Relaxed structures from a DFT study of a Si dangling bond (backed by two C and one O) near the interface of SiO2 on 3C-SiC(001)

They can include metastable forms and reference structures, such as a clean host or a free molecule. Learned potentials proposed many of the starting structures, and made any amorphous part.

A reaction's end (C78H5O73Si115, charge +1), relaxed in r2SCAN:
271
Lattice="11.1075 0 0 0 11.1075 0 -0.1106 0.0159 25.7535" pbc="T T T"
O 9.471 7.992 0.009
O 4.947 9.201 0.014
Si 0.573 4.378 0.497
Si 7.896 4.889 0.546
Si 3.505 5.711 0.477
Si 5.774 7.926 0.59
Si 8.613 9.249 0.594
Si 2.717 1.567 0.66
Si 10.993 0.104 0.812
Si 6.669 1.001 0.75
Si 9.389 2.439 0.813
Si 5.162 3.361 0.822
Si 10.237 6.853 0.83
Si 1.494 8.867 0.76
Si 4.194 10.295 0.895
C 2.075 5.063 1.559
C 4.609 6.84 1.603
C 6.477 4.297 1.731
C 7.202 8.564 1.663
C 1.27 0.94 1.76
C 8.047 1.681 1.846
C 3.827 2.526 1.821
C 10.646 3.427 1.768
C 8.925 5.935 1.761
C 0.407 7.758 1.81
C 9.712 10.261 1.777
C 5.506 0.046 1.877
C 2.875 9.45 1.869
Si 2.924 3.839 2.792
Si 5.533 5.585 2.758
Si 1.274 6.401 2.774
Si 8.036 7.249 2.792
Si 3.759 8.095 2.81
Si 8.883 0.406 2.897
Si 4.659 1.298 2.949
Si 0.418 2.191 2.858
Si 7.254 3.014 2.892
Si 9.789 4.691 2.87
Si 10.603 8.998 2.887
Si 6.381 9.833 2.852
Si 2.071 10.745 2.919
C 10.215 1.296 3.936
C 4.23 4.721 3.871
C 11.088 5.566 3.911
C 6.77 6.429 3.91
C 2.521 7.236 3.918
C 9.319 8.108 3.925
C 5.071 8.957 3.909
C 3.363 0.453 4.007
C 5.951 2.171 3.984
C 1.676 3.025 3.958
C 8.521 3.857 3.979
C 0.78 9.864 3.968
C 7.631 10.663 3.988
Si 11.049 0.027 5.047
Si 9.367 2.57 5.042
Si 5.075 3.455 5.018
Si 0.817 4.295 5.029
Si 7.64 5.15 5.018
Si 3.381 5.979 5.002
Si 10.208 6.839 5.002
Si 5.924 7.695 5.013
Si 1.656 8.545 5.006
Si 8.488 9.385 5.043
Si 4.223 10.245 5.029
Si 6.79 0.861 5.05
Si 2.514 1.742 5.058
C 1.228 0.878 6.14
C 8.081 1.712 6.128
C 3.802 2.593 6.132
C 10.645 3.434 6.134
C 6.359 4.299 6.113
C 2.098 5.142 6.118
C 8.928 5.994 6.115
C 4.646 6.843 6.111
C 0.376 7.697 6.103
C 7.206 8.537 6.131
C 2.935 9.399 6.115
C 9.775 10.254 6.124
C 5.502 11.107 6.131
Si 8.928 0.426 7.206
Si 4.651 1.294 7.207
Si 0.38 2.151 7.226
Si 7.217 3.004 7.191
Si 2.942 3.865 7.21
Si 9.78 4.713 7.21
Si 5.503 5.57 7.197
Si 1.234 6.423 7.194
Si 8.076 7.268 7.213
Si 3.787 8.123 7.199
Si 10.638 8.978 7.199
Si 6.363 9.826 7.213
Si 2.08 10.691 7.208
C 3.358 0.444 8.309
C 10.202 1.276 8.308
C 5.946 2.146 8.287
C 1.663 3.014 8.32
C 8.496 3.845 8.299
C 4.22 4.721 8.294
C 11.065 5.574 8.308
C 6.786 6.407 8.299
C 2.496 7.286 8.296
C 9.372 8.127 8.306
C 5.069 8.977 8.302
C 0.797 9.835 8.307
C 7.661 10.676 8.301
Si 6.813 0.858 9.363
Si 2.512 1.734 9.4
Si 9.343 2.548 9.381
Si 5.087 3.434 9.358
Si 0.805 4.296 9.396
Si 7.636 5.121 9.377
Si 3.35 6.005 9.362
Si 10.226 6.858 9.402
Si 5.932 7.69 9.372
Si 1.642 8.56 9.398
Si 8.528 9.404 9.396
Si 4.213 10.264 9.381
Si 11.043 11.102 9.405
C 5.528 0.014 10.427
C 7.248 8.526 10.444
C 1.202 0.87 10.49
C 8.09 1.681 10.495
C 3.821 2.609 10.472
C 10.621 3.407 10.473
C 6.354 4.255 10.478
C 2.076 5.185 10.491
C 8.934 5.979 10.452
C 4.619 6.845 10.45
C 0.386 7.729 10.549
C 2.906 9.416 10.492
C 9.794 10.247 10.555
Si 4.698 1.299 11.505
Si 2.965 3.925 11.532
Si 9.739 4.677 11.511
Si 5.481 5.57 11.514
Si 8.093 7.241 11.54
Si 3.773 8.123 11.543
Si 6.386 9.818 11.468
Si 0.343 2.131 11.574
Si 7.221 2.946 11.559
Si 1.238 6.456 11.629
Si 2.057 10.72 11.572
Si 8.93 0.414 11.65
Si 10.645 8.987 11.703
C 3.401 0.478 12.537
C 5.098 8.988 12.515
C 1.715 3.022 12.582
C 8.457 3.844 12.621
C 11.024 5.538 12.631
C 6.764 6.41 12.558
C 7.624 10.6 12.639
C 5.981 2.086 12.702
C 4.209 4.767 12.688
C 10.167 1.317 12.832
C 2.503 7.303 12.809
C 9.363 8.028 12.76
C 0.803 9.93 12.824
Si 0.669 4.151 13.512
Si 4.241 10.275 13.523
Si 2.684 1.797 13.614
Si 7.483 5.076 13.632
Si 5.978 7.747 13.569
Si 6.631 0.602 13.746
Si 5.089 3.429 13.668
Si 9.347 2.748 13.828
Si 3.621 6.171 13.847
Si 9.963 6.553 13.813
Si 8.364 9.266 13.77
Si 1.852 8.776 13.859
Si 0.189 0.27 13.972
O 3.846 2.637 14.443
O 10.68 3.466 14.44
O 6.271 4.286 14.447
O 3.168 9.531 14.445
O 5.316 11.032 14.433
O 1.54 1.076 14.488
O 8.641 5.835 14.478
O 4.867 7.012 14.474
O 7.093 8.491 14.485
H 1.747 4.706 14.747
H 9.22 9.759 14.836
O 7.528 0.561 15.091
H 1.286 4.181 15.124
O 10.907 6.511 15.131
O 8.494 2.767 15.221
O 3.001 5.709 15.294
O 1.112 8.6 15.28
O 10.654 0.088 15.466
Si 7.869 1.643 16.225
Si 0.43 7.511 16.225
Si 10.559 0.778 16.942
O 2.026 4.127 16.943
Si 2.642 5.627 16.9
O 6.539 2.018 17.041
O 0.201 2.217 16.968
H 5.93 9.609 16.963
O 10.416 8.182 17.119
O 8.99 1.077 17.215
O 1.477 6.715 17.158
Si 1.152 3.13 17.89
O 5.916 9.564 17.922
O 5.737 4.256 17.955
O 3.771 5.883 17.998
O -0.016 10.934 18.126
O 6.148 6.908 18.179
Si 6.085 2.746 18.42
O 8.251 8.389 18.417
O 2.171 2.094 18.582
Si 5.264 5.646 18.619
Si 9.756 7.893 18.568
Si 6.67 8.358 18.687
O 0.317 4.105 18.868
O 9.804 6.294 18.855
O 4.791 2.043 19.134
O 7.392 2.782 19.366
O 10.56 8.832 19.635
Si 10.623 10.468 19.615
Si 3.285 2.2 19.747
Si 10.516 5.13 19.736
O 9.119 10.989 19.866
O 5.41 5.499 20.22
O 3.113 3.688 20.328
O 6.433 8.561 20.275
O 9.422 4.181 20.453
O 0.46 0.059 20.721
Si 8.159 3.202 20.732
O 0.326 5.99 20.75
O 6.679 0.02 20.866
O 2.843 1.2 20.938
O 2.028 8.268 20.878
O 4.307 9.763 21.117
Si 8.263 0.274 21.172
Si 5.91 9.738 21.263
O 2.844 5.931 21.437
O 8.573 1.834 21.494
Si 1.502 6.826 21.452
O 7.13 4.002 21.657
Si 5.888 5.01 21.692
Si 1.588 0.56 21.773
Si 3.158 4.399 21.776
Si 3.018 9.146 21.862
O 4.642 4.243 22.377
O 8.722 10.391 22.393
O 2.168 10.36 22.505
O 6.315 6.259 22.582
O 2.078 3.849 22.815
O 6.333 9.485 22.815
O 0.988 1.559 22.919
O 1.115 7.053 23.019
O 3.476 8.172 23.075
O 8.209 7.806 23.325
Si 7.872 9.396 23.361
Si 1.445 2.815 23.862
Si 7.113 6.737 23.882
Si 2.388 7.374 23.973
O 2.96 6.073 24.697
O 0.377 3.576 24.816
O 7.713 5.585 24.822
O 6.056 7.358 24.912
O 8.091 9.879 24.89
O 2.474 2.406 25.03
O 2.029 8.242 25.235
H 7.045 0.236 25.408
O 3.33 0.287 25.747
O 10.059 1.268 25.736
O 5.769 2.222 25.713
O 8.512 3.562 25.702
O 4.345 4.512 25.714
O 10.89 5.772 25.691
O 0.53 10.066 25.747

A reaction's end (C78H5O73Si115, charge +1), relaxed in r2SCAN:
271
Lattice="11.1075 0 0 0 11.1075 0 -0.1106 0.0159 25.7535" pbc="T T T"
O 9.47 7.993 0.01
O 4.946 9.201 0.017
Si 0.574 4.378 0.493
Si 7.895 4.891 0.546
Si 3.506 5.712 0.478
Si 5.773 7.928 0.596
Si 8.611 9.249 0.593
Si 2.718 1.568 0.664
Si 10.992 0.106 0.812
Si 6.669 1.002 0.751
Si 9.388 2.44 0.813
Si 5.162 3.361 0.824
Si 10.236 6.853 0.829
Si 1.491 8.865 0.755
Si 4.193 10.296 0.895
C 2.075 5.064 1.56
C 4.608 6.841 1.606
C 6.477 4.298 1.733
C 7.202 8.566 1.667
C 1.27 0.941 1.761
C 8.047 1.682 1.847
C 3.828 2.527 1.824
C 10.646 3.428 1.767
C 8.924 5.936 1.762
C 0.405 7.759 1.811
C 9.711 10.262 1.777
C 5.505 0.046 1.878
C 2.873 9.449 1.866
Si 2.923 3.84 2.793
Si 5.533 5.586 2.759
Si 1.274 6.402 2.773
Si 8.036 7.251 2.793
Si 3.758 8.095 2.81
Si 8.882 0.407 2.896
Si 0.418 2.192 2.858
Si 7.254 3.015 2.892
Si 9.789 4.692 2.868
Si 10.602 8.999 2.886
Si 6.381 9.835 2.853
Si 2.07 10.745 2.917
Si 4.66 1.299 2.95
C 10.215 1.298 3.936
C 4.23 4.722 3.873
C 11.087 5.567 3.912
C 6.77 6.43 3.912
C 2.519 7.237 3.919
C 9.319 8.111 3.927
C 5.07 8.959 3.91
C 3.362 0.453 4.007
C 5.951 2.172 3.986
C 1.675 3.027 3.958
C 8.522 3.858 3.979
C 0.779 9.865 3.968
C 7.631 10.665 3.989
Si 11.049 0.029 5.046
Si 9.367 2.571 5.041
Si 5.075 3.455 5.018
Si 0.816 4.296 5.028
Si 7.641 5.151 5.016
Si 3.38 5.98 5.001
Si 10.207 6.841 5.001
Si 5.924 7.697 5.012
Si 1.655 8.546 5.005
Si 8.488 9.389 5.044
Si 4.223 10.247 5.029
Si 6.79 0.863 5.052
Si 2.513 1.743 5.057
C 1.226 0.881 6.141
C 8.082 1.715 6.13
C 3.801 2.593 6.133
C 10.644 3.435 6.135
C 6.361 4.3 6.112
C 2.097 5.143 6.118
C 8.928 5.996 6.116
C 4.646 6.844 6.11
C 0.375 7.699 6.102
C 7.206 8.54 6.132
C 2.933 9.401 6.114
C 9.775 10.261 6.127
C 5.502 11.109 6.132
Si 8.929 0.434 7.212
Si 4.651 1.295 7.208
Si 0.378 2.153 7.228
Si 7.22 3.006 7.191
Si 2.941 3.864 7.21
Si 9.779 4.715 7.208
Si 5.505 5.57 7.192
Si 1.233 6.425 7.191
Si 8.075 7.27 7.211
Si 3.787 8.125 7.195
Si 10.637 8.982 7.196
Si 6.363 9.83 7.214
Si 2.078 10.694 7.206
C 3.355 0.445 8.308
C 10.203 1.287 8.322
C 5.949 2.148 8.286
C 1.659 3.014 8.322
C 8.498 3.849 8.303
C 4.226 4.718 8.288
C 11.065 5.576 8.306
C 6.785 6.409 8.297
C 2.496 7.286 8.291
C 9.371 8.131 8.305
C 5.067 8.979 8.299
C 0.794 9.839 8.304
C 7.663 10.681 8.303
Si 3.361 6.002 9.347
Si 6.817 0.865 9.364
Si 2.506 1.731 9.403
Si 9.347 2.566 9.398
Si 5.088 3.431 9.358
Si 0.803 4.297 9.395
Si 7.63 5.123 9.375
Si 10.223 6.861 9.393
Si 5.927 7.692 9.367
Si 1.644 8.567 9.387
Si 8.528 9.408 9.397
Si 4.21 10.265 9.379
Si 11.043 11.104 9.411
C 5.528 0.02 10.418
C 8.929 5.992 10.449
C 4.616 6.842 10.445
C 7.24 8.532 10.437
C 1.193 0.869 10.492
C 8.096 1.69 10.503
C 3.821 2.605 10.465
C 10.625 3.442 10.511
C 6.354 4.255 10.48
C 2.095 5.169 10.468
C 0.386 7.728 10.539
C 2.903 9.412 10.491
C 9.793 10.244 10.565
Si 4.694 1.298 11.5
Si 2.959 3.903 11.541
Si 9.713 4.716 11.531
Si 5.463 5.561 11.513
Si 8.064 7.241 11.523
Si 3.775 8.119 11.543
Si 6.38 9.829 11.458
Si 0.353 2.141 11.598
Si 7.227 2.952 11.567
Si 1.295 6.456 11.551
Si 2.053 10.717 11.572
Si 8.937 0.427 11.662
Si 10.647 8.98 11.708
C 3.4 0.471 12.531
C 6.751 6.404 12.545
C 5.097 8.996 12.499
C 1.708 2.996 12.569
C 8.464 3.864 12.645
C -0.036 5.543 12.643
C 7.615 10.616 12.63
C 5.977 2.089 12.694
C 4.199 4.755 12.691
C 10.173 1.326 12.849
C 2.505 7.278 12.807
C 9.32 8.027 12.756
C 0.799 9.912 12.834
H 0.347 6.336 13.307
Si 5.972 7.755 13.545
Si 4.242 10.276 13.517
Si 2.673 1.79 13.609
Si 0.82 4.176 13.642
Si 7.421 5.055 13.631
Si 6.624 0.62 13.741
Si 5.062 3.411 13.667
Si 8.335 9.298 13.763
Si 9.403 2.783 13.859
Si 3.616 6.135 13.898
Si 9.758 6.625 13.909
Si 1.862 8.756 13.859
Si 0.189 0.26 13.981
O 3.845 2.606 14.443
O 4.871 7.028 14.436
O 3.171 9.525 14.435
O 5.32 11.029 14.427
O 1.545 1.051 14.488
O 10.723 3.508 14.461
O 6.237 4.263 14.457
O 7.083 8.498 14.472
H 1.698 4.833 14.562
O 8.511 5.832 14.552
H 9.21 9.766 14.824
O 7.531 0.597 15.075
O 8.527 2.79 15.241
O 10.746 6.58 15.163
O 1.16 8.511 15.286
O 3.172 5.732 15.406
O 10.664 0.037 15.473
Si 7.882 1.661 16.227
Si 0.424 7.481 16.256
Si 10.56 0.742 16.947
O 2.104 4.037 16.944
Si 2.65 5.553 16.923
O 6.554 2.043 17.043
O 0.211 2.168 16.954
H 5.887 9.592 16.976
O 1.416 6.586 17.137
O 8.989 1.05 17.205
O 10.47 8.213 17.174
Si 1.172 3.09 17.859
O 5.939 9.579 17.934
O 5.706 4.267 17.955
O 3.705 5.869 18.096
O -0.028 10.902 18.139
O 6.093 6.919 18.185
Si 6.071 2.761 18.419
O 8.248 8.343 18.401
O 2.142 2.04 18.61
Si 5.223 5.647 18.64
Si 9.761 7.886 18.595
Si 6.668 8.349 18.689
O 0.32 4.084 18.812
O 9.822 6.285 18.86
O 4.782 2.037 19.122
O 7.369 2.806 19.38
Si 10.61 10.463 19.634
Si 3.277 2.181 19.747
Si 10.546 5.101 19.707
O 10.528 8.827 19.686
O 9.107 10.996 19.869
O 5.428 5.49 20.233
O 3.106 3.671 20.327
O 6.456 8.565 20.281
O 9.451 4.157 20.433
O 0.452 0.063 20.73
Si 8.17 3.211 20.732
O 0.374 5.943 20.723
O 6.667 0.025 20.874
O 2.043 8.242 20.867
O 2.854 1.188 20.956
O 4.307 9.748 21.111
Si 8.252 0.28 21.176
Si 5.91 9.735 21.263
Si 1.528 6.795 21.44
O 8.564 1.838 21.497
O 2.881 5.916 21.458
O 7.178 4.037 21.677
Si 5.901 5.001 21.703
Si 1.59 0.552 21.776
Si 3.178 4.375 21.775
Si 3.018 9.131 21.855
O 4.665 4.197 22.367
O 8.714 10.395 22.396
O 2.16 10.339 22.497
O 6.285 6.257 22.603
O 2.095 3.838 22.819
O 6.326 9.484 22.818
O 0.997 1.548 22.931
O 1.121 7.029 23.003
O 3.474 8.169 23.078
O 8.203 7.805 23.324
Si 7.865 9.396 23.36
Si 1.451 2.811 23.863
Si 7.108 6.737 23.885
Si 2.383 7.365 23.965
O 2.963 6.072 24.7
O 0.38 3.576 24.813
O 7.715 5.585 24.824
O 6.06 7.358 24.924
O 8.087 9.877 24.89
O 2.475 2.412 25.04
O 2.005 8.229 25.226
H 7.047 0.236 25.41
O 3.33 0.288 25.749
O 10.059 1.269 25.737
O 5.769 2.223 25.715
O 8.511 3.563 25.704
O 4.348 4.513 25.718
O 10.889 5.772 25.692
O 0.53 10.069 25.748

A reaction's end (C78H5O73Si115, charge +1), relaxed in r2SCAN:
271
Lattice="11.1075 0 0 0 11.1075 0 -0.1106 0.0159 25.7535" pbc="T T T"
O 9.46 7.997 0.012
O 4.942 9.207 0.011
Si 0.561 4.376 0.488
Si 3.495 5.717 0.479
Si 7.893 4.89 0.563
Si 5.768 7.935 0.593
Si 8.601 9.254 0.592
Si 6.662 1.009 0.747
Si 2.71 1.573 0.657
Si 1.49 8.875 0.746
Si 10.982 0.109 0.808
Si 9.379 2.441 0.814
Si 5.154 3.368 0.818
Si 10.229 6.854 0.825
Si 4.186 10.301 0.888
C 2.064 5.067 1.554
C 4.599 6.848 1.601
C 6.467 4.303 1.732
C 7.193 8.572 1.666
C 1.26 0.947 1.754
C 8.037 1.687 1.847
C 3.818 2.533 1.815
C 10.636 3.433 1.766
C 8.92 5.941 1.767
C 0.402 7.764 1.797
C 9.701 10.268 1.773
C 5.497 0.053 1.871
C 2.866 9.459 1.863
Si 2.913 3.846 2.787
Si 5.522 5.594 2.755
Si 1.265 6.408 2.767
Si 8.028 7.257 2.791
Si 3.748 8.104 2.805
Si 6.371 9.843 2.848
Si 8.872 0.412 2.893
Si 4.65 1.306 2.943
Si 0.409 2.198 2.853
Si 7.244 3.02 2.891
Si 9.782 4.698 2.87
Si 10.596 9.005 2.878
Si 2.061 10.753 2.912
C 10.204 1.306 3.93
C 4.218 4.73 3.865
C 11.08 5.576 3.908
C 6.759 6.438 3.906
C 2.509 7.246 3.912
C 9.311 8.118 3.919
C 5.058 8.967 3.903
C 3.352 0.463 4
C 5.939 2.18 3.98
C 1.666 3.035 3.951
C 8.511 3.866 3.976
C 0.77 9.873 3.96
C 7.619 10.673 3.983
Si 11.039 0.038 5.039
Si 6.777 0.871 5.045
Si 2.504 1.754 5.05
Si 9.357 2.58 5.035
Si 5.063 3.465 5.012
Si 0.808 4.306 5.022
Si 7.629 5.16 5.013
Si 3.369 5.989 4.995
Si 10.198 6.85 4.997
Si 5.911 7.705 5.005
Si 1.645 8.555 5
Si 8.476 9.396 5.035
Si 4.211 10.256 5.022
C 5.488 0.011 6.125
C 1.218 0.893 6.13
C 8.067 1.725 6.12
C 3.79 2.607 6.125
C 10.635 3.447 6.125
C 6.345 4.31 6.107
C 2.087 5.154 6.111
C 8.916 6.006 6.109
C 4.633 6.853 6.103
C 0.364 7.71 6.096
C 7.19 8.55 6.12
C 2.922 9.411 6.109
C 9.761 10.269 6.113
Si 8.916 0.442 7.195
Si 4.638 1.309 7.199
Si 0.371 2.167 7.216
Si 7.206 3.017 7.183
Si 2.93 3.88 7.204
Si 9.77 4.726 7.2
Si 5.487 5.581 7.19
Si 1.22 6.435 7.186
Si 8.057 7.282 7.2
Si 3.773 8.131 7.19
Si 10.623 8.995 7.187
Si 6.348 9.837 7.204
Si 2.067 10.708 7.199
C 3.346 0.465 8.301
C 10.191 1.295 8.293
C 5.934 2.16 8.282
C 1.651 3.035 8.312
C 8.486 3.858 8.287
C 4.207 4.733 8.291
C 11.052 5.589 8.299
C 6.768 6.418 8.29
C 2.483 7.296 8.287
C 9.347 8.147 8.286
C 5.054 8.984 8.294
C 0.781 9.857 8.291
C 7.646 10.692 8.287
Si 11.032 0.022 9.391
Si 6.805 0.872 9.351
Si 2.496 1.757 9.394
Si 9.342 2.569 9.369
Si 5.075 3.447 9.354
Si 0.791 4.312 9.396
Si 7.627 5.135 9.361
Si 3.329 6.013 9.361
Si 10.197 6.879 9.376
Si 5.913 7.696 9.366
Si 1.621 8.578 9.374
Si 8.511 9.427 9.381
Si 4.194 10.275 9.362
C 5.52 0.017 10.412
C 8.911 5.994 10.435
C 7.23 8.541 10.431
C 1.182 0.908 10.474
C 8.09 1.697 10.479
C 3.812 2.632 10.479
C 10.603 3.43 10.471
C 6.353 4.262 10.469
C 2.062 5.203 10.498
C 4.596 6.845 10.458
C 0.341 7.76 10.498
C 2.889 9.438 10.463
C 9.774 10.279 10.536
Si 4.677 1.286 11.476
Si 7.243 2.957 11.537
Si 9.742 4.714 11.512
Si 5.476 5.567 11.502
Si 8.089 7.266 11.515
Si 3.73 8.139 11.528
Si 6.372 9.824 11.462
Si 2.032 10.749 11.535
Si 8.93 0.447 11.648
Si 0.343 2.181 11.592
Si 2.931 3.939 11.565
Si 1.157 6.488 11.587
Si 10.625 9.017 11.667
C 3.381 0.481 12.514
C 6.74 6.443 12.543
C 5.064 8.994 12.511
C 1.688 3.049 12.601
C 8.438 3.866 12.636
C 10.993 5.552 12.607
C 7.632 10.597 12.625
C 6.044 2.023 12.67
C 4.278 4.686 12.713
C 2.365 7.438 12.686
C 9.357 8.045 12.734
C 10.153 1.374 12.84
C 0.761 10 12.77
H 2.823 6.704 13.348
Si 4.207 10.284 13.518
Si 2.633 1.793 13.586
Si 5.079 3.236 13.557
Si 0.8 4.308 13.648
Si 7.508 5.14 13.581
Si 5.968 7.795 13.555
Si 6.652 0.561 13.747
Si 8.383 9.274 13.747
Si 9.975 6.575 13.792
Si 1.78 8.852 13.796
Si 9.415 2.83 13.863
Si 0.155 0.303 13.958
O 3.879 2.527 14.41
Si 4.582 5.482 14.408
O 3.123 9.536 14.425
O 5.315 11.017 14.414
O 1.527 1.057 14.485
O 10.734 3.554 14.477
O 6.083 4.455 14.457
H 1.758 4.963 14.533
O 8.618 5.884 14.468
O 7.095 8.526 14.46
O 4.956 7.024 14.572
H 9.227 9.766 14.821
O 7.522 0.593 15.099
O 10.851 6.532 15.145
O 8.479 2.82 15.217
O 0.959 8.683 15.168
O 10.619 0.098 15.45
O 3.807 5.109 15.726
Si 0.577 7.474 16.141
Si 7.881 1.679 16.228
O 1.906 6.742 16.667
Si 10.546 0.739 16.95
H 6.087 9.585 16.894
O 0.207 2.156 17.008
Si 2.83 5.466 16.986
O 6.565 2.072 17.059
O 1.916 4.158 17.063
O 8.982 1.08 17.215
O 10.752 8.004 17.301
O 6.054 9.547 17.852
Si 1.115 3.086 17.951
O 5.745 4.273 18.011
O -0.062 10.848 18.113
O 6.106 6.899 18.23
O 3.705 5.81 18.291
O 8.338 8.262 18.269
Si 6.103 2.76 18.459
O 2.182 2.07 18.609
Si 9.835 7.797 18.606
Si 6.765 8.327 18.638
Si 5.262 5.63 18.742
O 9.794 6.209 18.938
O 0.231 3.953 18.992
O 4.81 2.027 19.143
O 7.395 2.797 19.43
Si 10.605 10.423 19.626
O 10.508 8.79 19.715
Si 3.304 2.179 19.763
Si 10.501 5.054 19.83
O 9.107 10.971 19.862
O 6.578 8.595 20.226
O 5.492 5.447 20.318
O 3.155 3.659 20.368
O 9.383 4.194 20.611
O 0.464 0.032 20.708
Si 8.147 3.172 20.823
O 0.368 5.933 20.772
O 6.682 0.029 20.887
O 2.861 1.169 20.946
O 2.058 8.224 20.85
O 4.352 9.682 21.06
Si 8.274 0.252 21.182
Si 5.954 9.711 21.23
O 8.609 1.795 21.529
O 2.874 5.909 21.475
Si 1.529 6.797 21.459
Si 1.598 0.526 21.762
O 7.097 3.884 21.796
Si 3.161 4.373 21.813
Si 5.898 4.941 21.798
Si 3.053 9.106 21.826
O 8.74 10.36 22.392
O 4.621 4.216 22.468
O 2.2 10.319 22.467
O 6.338 6.22 22.63
O 2.036 3.831 22.807
O 6.351 9.441 22.786
O 1 1.514 22.925
O 1.124 7.068 23.014
O 3.502 8.153 23.059
O 8.234 7.79 23.335
Si 7.881 9.375 23.356
Si 1.425 2.791 23.859
Si 7.136 6.737 23.908
Si 2.398 7.388 23.967
O 2.941 6.083 24.706
O 0.358 3.558 24.815
O 7.736 5.595 24.85
O 6.07 7.367 24.922
O 8.073 9.874 24.885
O 2.466 2.413 25.029
O 2.045 8.28 25.215
H 7.047 0.245 25.406
O 3.321 0.293 25.741
O 10.046 1.271 25.733
O 5.761 2.23 25.709
O 8.498 3.561 25.707
O 4.34 4.522 25.712
O 10.877 5.77 25.684
O 0.517 10.072 25.741
